Simulation summary

K₃Ta₃O₆(BO₃)₂ in No. 189, (0001) slab by r2SCAN => E_vac − E_VBM 5.55 eV
Ti4Ni2As3 in Amm2 by r2SCAN => net magnetic moment μ 0.00 Bohr magnetons per atom
VSe₅ in No. 2 by r2SCAN+rVV10 => V/N 24.8 Å3/atom
Zr36N in P-3m1, no spin by r2SCAN => V/N 23.0 Å3/atom
NiPdTe in P4/nmm, (001) surface by r2SCAN (remark: on (001), next to Pd) => r2SCAN H₂O(g) dissociative chemisorption barrier 1.72 eV, Ea(H₂O* dissociation, r2SCAN) 1.98 eV, energy of the H₂O dissociation transition state with the r2SCAN functional 1.722 eV
Sc₃Cu₄Si₄ in No. 71 by r2SCAN+rVV10 => net magnetic moment μ 0.00 Bohr magnetons per atom
V₈NH₂ in No. 12, (100) slab by r2SCAN => work function Φ 4.33 eV
Mg2CdSe3 in Cmc21 by the study of doping limits (r2SCAN+rVV10, against HSE06's band edges) => p-type pinning energy relative to the VBM 0.18 eV, n-type doping limit (E_CBM − EF) -0.24 eV, max(n-type doping limit below CBM, p-type doping limit above VBM) 0.18 eV
Ag₂HgSiSe₄ in No. 121 by a search for surface states (r2SCAN) (remark: may differ on a face or cut of like energy; a narrow gap among heavy atoms, without spin-orbit coupling) => theoretical band gap narrowing due to unoccupied surface states 0.00 eV, theoretical intrusion of filled surface bands into the bulk gap 0.00 eV, theoretical combined extension of occupied and unoccupied surface states into the gap 0.00 eV
LuMnRu in No. 74 by r2SCAN => shear modulus of elasticity 43 GPa, elastic modulus 115 GPa
BiTeSe₄ in No. 10 by optB86b-vdW => V/N 27.5 Å3/atom
zirconium tritelluride in No. 11 by r2SCAN+D4 => bulk modulus 29 GPa
Mg₂ZrCu in No. 139 by r2SCAN => net magnetic moment μ 0.00 Bohr magnetons per atom
SrMg9Ag3 in C2/m, (130) surface by r2SCAN => surface formation energy 0.83 J m-2
Al7C3N3 in P63mc, interstitial Cl by r2SCAN (remark: with the framework broken) => binding energy (BE) of one additional Cl atom -2.47 eV
MnZr₁₅O₃₂ in No. 1 by r2SCAN => formation energy per atom -3.59 eV per atom